| Compound | Space group | Case | Method | Remark | Result | experimental value |
|---|---|---|---|---|---|---|
| beta-gallium(II) selenide | P63/mmc | - | PBE+D3(BJ) | - | cell parameter a 3.771 angstrom; lattice constant c 16.04 angstrom | a = 3.755, c = 15.94 Å (hexagonal) |
| cubic CsF6GeRb | F-43m | (110) surface, d_slab = 6.4 Å | HSE06@PBE | - | VBM depth below vacuum 9.88 eV | - |
| tetragonal silicon disulfide | - | (110) surface, d_slab = 8.0 Å | DFT (PBE) | - | electron affinity χ 4.41 eV | - |
| Fe2PtNi | C2/m | - | DFT (PBE) | - | cell parameter a 8.695 angstrom; lattice parameter b 2.676 angstrom; lattice constant c 4.474 angstrom; density 11.87 g/cc; mean NN distance 2.555 angstrom; conventional-cell β 100.9 degrees | - |
| monoclinic PtS2Se2Sn | Pm | point defect Br_{Se} (next to 1 Pt and 2 Sn), substitution level 1/8 | PET-OMat-S+D3(BJ) (machine-learned potential) | - | substitution energy E_sub -0.34 eV | - |
| Ba2N | R-3m | (11-20) surface, 9.9 Å film | DFT (PBEsol) | - | work function Φ 2.18 eV | - |
| HfW2MoN4 | Pm | - | r2SCAN meta-GGA | - | enthalpy of formation -0.71 eV per atom | - |
| AlN | F-43m | (110) surface, 7.7 Å film | DFT (PBE) | - | VBM depth below vacuum 5.49 eV | AlN (P63mc): ionisation energy = 9.5 eV (air-exposed epitaxial film, unchanged after sputter and anneal, synchrotron ARUPS) |
| InAlPSb | P3m1 | Sn substituting for In, 1 in 9 | r2SCAN meta-GGA | - | substitution energy E_sub 1.03 eV | - |
| zincblende tin carbide | F-43m | (110) surface, 3.6-Å-thick slab passivated with hydrogen | WC | doubtful: it includes the strain energy of another functional's geometry | E_surf with the bulk solid and H2 molecules as reference states -0.302 J m-2 | - |
| tetragonal AgMg2 | I4/mmm | (001) surface, d_slab = 20.2 Å | DFT (PBEsol) | doubtful: the k-mesh, or the interpolation on it, may be too coarse | density of electronic states g(E) within roughly 0.2 eV on either side of the Fermi level 0.284 states/eV per atom | - |
| hexagonal AlC2V | P63mc | point defect Pb_{Al}, substitution level 1/8 | DFT (PBEsol) | - | cell parameter a 3.316 angstrom; lattice constant c 9.921 angstrom; mean dopant–neighbour distance over the 4 closest atoms 2.208 angstrom; relative change in volume per atom 2.668 % | - |